DFT results

With r2SCAN with HSE06 band edges, we obtain for a MgCu2 contact on In2AsP(001) (remark: this method failed its lab check) an electron barrier of -0.21 eV and a hole barrier of 0.96 eV.